Within r²SCAN-D4//ωB97X-D3(BJ), the gas-phase dissociative electron attachment e⁻ + V(NMe2) → V⁻ + NMe2 (remark: not checked against measurements) is found to have a thermodynamic threshold (T = 0 K) of 2.58 eV. Within PBE0-D3(BJ)//ωB97X-D3(BJ), the TaCl₂Br + Cl⁻ channel of DEA to gaseous TaCl₃Br (remark: not checked against measurements; a ground state's spin is unsure) is found to have a thermodynamic threshold (T = 0 K) of 0.94 eV. the dissociative attachment process e + BiI₂ → I + BiI⁻ in the gas phase was studied in B2GP-PLYP-D3(BJ)//ωB97X-D3(BJ) (remark: not checked against measurements; a ground state's spin is unsure), where its thermodynamic threshold (T = 0 K) equals 0.05 eV. Within ωB97M-V//ωB97X-D3(BJ), the gas-phase dissociative ionization e⁻ + CF3COMe → CF3CO⁺ + CH3 + 2 e⁻ (parent molecule: 1,1,1-trifluoroacetone) is found to have a thermodynamic threshold (T = 0 K) of 12.38 eV. the gas-phase dissociative ionization e⁻ + PPhCl2 → PPhCl + Cl⁺ + 2 e⁻ was studied in PBE0-D3(BJ)//ωB97X-D3(BJ) (remark: not checked against measurements), where its thermodynamic threshold (T = 0 K) equals 16.20 eV. the gas-phase dissociative electron attachment e⁻ + RhH(PF3)3 → Rh(PF3)3 + H⁻ was studied in r²SCAN-D4//ωB97X-D3(BJ) (remark: not checked against measurements), where its thermodynamic threshold (T = 0 K) equals 2.41 eV. the gas-phase dissociative ionization e⁻ + VBr3 → VBr2⁺ + Br + 2 e⁻ was studied in ωB97M-V//ωB97X-D3(BJ) (remark: not checked against measurements), where its thermodynamic threshold (T = 0 K) equals 11.66 eV. Within B2GP-PLYP-D3(BJ)//ωB97X-D3(BJ), the gas-phase dissociative electron attachment e⁻ + GaH(PH3) → Ga(PH3) + H⁻ (remark: not checked against measurements) is found to have a thermodynamic threshold (T = 0 K) of 2.21 eV.